Calculated properties

[r2SCAN] B3 AlP, Fᵢ center, charge state -1: distance between F and its 2 nearest Al neighbours = 2.01 Å, interatomic distance r(F–Al) to the 3rd through 4th closest Al atoms = 2.42 Å, nearest-neighbor F–P distance = 2.74 Å, d(F–P) for the 2nd–5th nearest P atoms = 2.83 Å, distance between F and its 6th closest P neighbour = 2.95 Å